Ce2GeBr2 (P-3m1) by r2SCAN+D3(BJ) => magnetic moment per atom 0.40 μB/atom
Fe4MnV5 (P4/mmm) by WC => magnetic moment per atom 0.33 μB/atom
V5Ta4 (P-3m1), in the unit cell of Ta4Nb5 by hybrid DFT (HSE06) => magnetic moment per atom 1.12 μB/atom
KRhAu3C6N6 (P312) by vdW-DF2 => magnetic moment per atom 0.06 μB/atom
Ba2RuPbS6 (P4/mmm), at 4 GPa by DFT (r2SCAN) => magnetic moment per atom 0.31 μB/atom
PdFeS2 (P-6m2) by HISS => magnetic moment per atom 0.78 μB/atom
Fe3Pt2Pd (P4/mmm), spins parallel by MS-PBEl => magnetic moment per atom 1.70 μB/atom
Ni5PtFeMn (Amm2), in the unit cell of MnFeCoNi5 by v2-sregTM => magnetic moment per atom 1.24 μB/atom
In2NiPd9 (P4/mmm) by mBEEF => magnetic moment per atom 0.19 μB/atom
RhPd2Cr (P4/mmm) by DFT-PBEsol => magnetic moment per atom 0.48 μB/atom
Au2NiCo3Mn2N (Fmm2) by r2SCAN+rVV10 => magnetic moment per atom 1.43 μB/atom
NpTe2 (P4/nmm) by WC => magnetic moment per atom 1.32 μB/atom
Al3Co2Ce (P6/mmm) by DFT (LDA) => magnetic moment per atom 0.00 μB/atom
MnGe2 (I4/mcm) by DFT-PBEsol => magnetic moment per atom 0.45 μB/atom
TiFeO3 (R-3c) by DFT (r2SCAN) (remark: not the ground state) => magnetic moment per atom 0.80 μB/atom
Cu2MgF6 (P-31m) by r2SCAN+SOC => magnetic moment per atom 0.22 μB/atom
ZnCrO2 (R-3m) by TM => magnetic moment per atom 0.64 μB/atom
Co2Cr2C (R-3m) by DFT (r2SCAN) => magnetic moment per atom 1.08 μB/atom
ZnPd4Co (P4/mmm), under an applied pressure of 12 GPa by DFT-PBEsol => magnetic moment per atom 0.45 μB/atom
Cu2GaFeO4 (P-6m2) by PBEsol+SOC => magnetic moment per atom 0.52 μB/atom
CrSrO2 (P4/mmm) by SCAN => magnetic moment per atom 0.00 μB/atom
Pd2Co7Y3 (R-3m) by hybrid DFT (HSE06) => magnetic moment per atom 1.02 μB/atom
MnRhCoAl (P42/mmc) by DFT-PBEsol => magnetic moment per atom 1.01 μB/atom
SrMnZnP (P4/nmm) by r2SCAN+rVV10 => magnetic moment per atom 0.51 μB/atom
FeB (Cmcm), +0.5% uniaxial strain along [010] by r2SCAN-L => magnetic moment per atom 0.71 μB/atom; vs lab value: unstrained FeB (Pnma): saturation moment per atom = 0.56 μB (extrapolated to 0 K)
MnZnAsO (P4/nmm), ↑↓↑↓ spin order by DFT-PBEsol => magnetic moment per atom 0.00 μB/atom
Ni2PdCo7 (P3m1) by DFT-PBEsol => magnetic moment per atom 1.31 μB/atom
TiMnFe4 (F-43m), +2.25% shear strain between [001] and [110] by MS0 (remark: doubtful) => magnetic moment per atom 1.70 μB/atom
CoFe6Si (P4/mmm), +0.5% (110) biaxial strain by DFT (r2SCAN) => magnetic moment per atom 2.05 μB/atom
MnB4 (Pnnm), [001] axis strained uniaxially by -1.5% by DFT (r2SCAN) => magnetic moment per atom 0.14 μB/atom
Zn6NiMn (I4/mmm), under an applied pressure of 12 GPa by DFT (r2SCAN) => magnetic moment per atom 0.00 μB/atom
Ni4PdPt3 (P4mm) by hybrid DFT (HSE06) => magnetic moment per atom 0.65 μB/atom